1. MgP4O8 (space group P-1, No. 2): OFR2 (remark: doubtful) CBM effective mass 7.24 m₀
2. RhCu (space group P4/nmm, No. 129): MN12-SX calculated band gap Eg 0.0 eV
3. LuBiO4 (space group P2/c, No. 13): DFT-HSE06 (remark: doubtful: it includes the strain energy of another functional's geometry) ΔHf -2.0 eV/atom
4. Nb2O5 (space group Fdd2): DFT-PBEsol ⟨dNN⟩ 1.794 Å, b-axis length 21.77 Å, mean Nb-site bond distance (CN = 4) 1.856 Å
5. platinum monogermanide (space group P4/nmm, No. 129): DFT-PBEsol intrinsic resistivity at 300 K 11 μΩ-cm
6. Au2InBS4 (space group I-4, No. 82): DFT-PBEsol average volume per atom 19 Å3/atom
7. HfZr2Ag (space group P4/mmm, No. 123): HISS average volume per atom 22 Å3/atom
8. CaZnTa2N2O4 (space group I-42m, No. 121): MACE-MPA-0+D3(BJ) (machine-learned potential) (remark: doubtful: the cell and its end members may not have kept one structure) E_mix (ref. CaTaNO2 and ZnTaNO2, both I4/mcm) -3.376 meV/atom
9. FrFeF6 (space group R-3), on the lattice of FrOsF6: HISS (remark: without LO-TO splitting) highest Γ-point phonon frequency 700 1/cm
10. Pb2CdSn3Te6 (space group C2/m): PET-MAD-S 1.6 (machine-learned potential) bulk modulus K 39 GPa
11. YMn2Ga2C (space group P4/mmm, No. 123): PBEsol+SOC density of electronic states g(E) within roughly 0.2 eV on either side of the Fermi level 0.633 states/eV per atom, largest local magnetic moment (spin contribution) 1.183 μ_B, largest single-atom μ_orb (magnitude) 0.013 μ_B
12. MgHgZn2S4 (space group R3m, No. 160): r2SCAN+rVV10 ΔHf -1.0 eV/atom
13. Na3Li3TePo2 (space group Imm2, No. 44): DFT-PBEsol average volume per atom 29 Å3/atom
14. BaMgSi3 (space group I-4m2, No. 119): r2SCAN+rVV10 ΔHf -0.2 eV/atom
15. Nb3TiCN3 (space group P4mm): DFT-HSE06 calculated band gap Eg 0.0 eV
16. TaV3Ga2C2 (space group P3m1, No. 156): MACE-MPA-0 (machine-learned potential) bulk modulus K 187 GPa
17. NbV2Ga3 (space group C2/m, No. 12): WC density of electronic states g(E) within roughly 0.2 eV on either side of the Fermi level 0.673 states/eV per atom
18. aluminium monoselenide (space group Pnnm, No. 58): r2SCAN+D4 average volume per atom 26 Å3/atom
19. Pt3Ag2Cu (space group P-3m1): DFT-HSE06 average volume per atom 15 Å3/atom
20. Li3H3I2ClBr3 (space group Cm, No. 8), -0.5% biaxial strain parallel to (001): DFT-r2SCAN (remark: without LO-TO splitting) highest Γ-point phonon frequency 2749 1/cm
21. SnHgBe2Te4 (space group P3m1, No. 156): DFT-r2SCAN (remark: without LO-TO splitting) highest Γ-point phonon frequency 429 1/cm
22. Au2Cu2SnSb (space group I4mm, No. 107), -2% biaxial strain parallel to (001): DFT-r2SCAN average volume per atom 18 Å3/atom
23. PdSe2Br2Cl4 (space group P-1, No. 2): HSE06+D3 lowest zone-centre optic mode frequency (negative when imaginary) 34.05 1/cm
24. KAlSbH (space group R3m, No. 160): DFT-r2SCAN cell length a 4.359 Å, unit cell dimension c 19.06 Å, ρ_calc 3.000 g/cc, ⟨dNN⟩ 2.191 Å, average nearest-neighbor distance for aluminum atoms 1.656 Å